| crystal | system | theory | remark | result |
|---|---|---|---|---|
| hydroxyl-covered (0001) face of alpha-Al2O3 bearing 15.3 bridged OH groups per square nanometre | Cl atom (in Cl3Hf; bonded to Hf; accepting an H bond from O; Cl-Hf 2.40 Å; one of 2 alike) of the adsorbed product of the step O-H* + HfCl4 → O-HfCl3* + HCl, surface concentration Γ = 0.73 nm⁻² | PBEsol ΔSCF on r2SCAN+rVV10 geometries | not checked against measurements; the product may have lower forms | core-level Cl 2p3/2 binding-energy shift (relative to Cl bonded to Hf in gaseous HfCl4) -3.24 eV |
| (2×2)-O_hcp/Ru(0001) at θ_O = 0.25 | Cl atom (in Cl4Mo; bonded to Mo) of reacted MoCl5 (split into Cl4Mo (on Ru) and Cl (on Ru)), surface concentration Γ = 0.99 nm⁻² | PBEsol ΔSCF on r2SCAN+rVV10 geometries | not checked against measurements; other products may be lower | core-level Cl 2p3/2 binding-energy shift (relative to Cl bonded to H in gaseous HCl, after adding the adsorbate-free surface's work function) -4.59 eV |
| Si(100)-(2×1):H with H–Si–Si–H dimers | Cl atom (in Cl3Si; bonded to Si; one of 3 alike) of the adsorbed product of the step Si-H* + SiCl4 → Si-SiCl3* + HCl, surface concentration Γ = 0.85 nm⁻² | r2SCAN ΔSCF on r2SCAN+rVV10 geometries | not checked against measurements; the product may have lower forms | core-level Cl 2p3/2 binding-energy shift (relative to Cl bonded to Si in gaseous SiCl4) -2.23 eV; initial-state part of the Cl 2p3/2 shift (relative to Cl bonded to Si in gaseous SiCl4) -0.52 eV; final-state (screening) part of the Cl 2p3/2 shift (relative to Cl bonded to Si in gaseous SiCl4) -1.71 eV |
| aminated monoclinic HfO2(001) slab with 3.8 NH2 and 3.8 OH per nm², both in bridge sites | Cl atom (in Cl3Hf; bonded to Hf; accepting an H bond from N; one of 2 alike) of the adsorbed product of the step N-H* + HfCl4 → N-HfCl3* + HCl, surface concentration Γ = 0.95 nm⁻² | r2SCAN ΔSCF on r2SCAN+rVV10 geometries | not checked against measurements; the surface is metastable, as it has a lower form; the product may have lower forms | core-level Cl 2p3/2 binding-energy shift (relative to Cl bonded to Hf in gaseous HfCl4) -3.41 eV; initial-state part of the Cl 2p3/2 shift (relative to Cl bonded to Hf in gaseous HfCl4) -2.27 eV; final-state (screening) part of the Cl 2p3/2 shift (relative to Cl bonded to Hf in gaseous HfCl4) -1.14 eV |
| α-cristobalite SiO2(101) with 4.9 single silanols per nm² | Cl atom (bonded to Zr; accepting an H bond from O; one of 4 alike) of intact adsorbed ZrCl4, coverage 0.61 per nm² | HSE06 ΔSCF on r2SCAN+rVV10 geometries | not checked against measurements | core-level Cl 2p3/2 binding-energy shift (relative to Cl bonded to Zr in gaseous ZrCl4) -1.96 eV |